First-principles data

formula  symmetry  method  calculated mismatch between the optical gap and 3.9 eV [eV]
Rb2S2  Immm  derived from G0W0 with the Bethe-Salpeter equation (from r2SCAN)  1.40